Simulation summary

When Ge (Ia3̄, no. 206) is calculated with GFN1-xTB (tight binding), the DOS near EF (about ±0.2 eV) is 0.168 states/eV per atom and the ΔE relative to the 2H diamond structure is 129.8 meV/atom.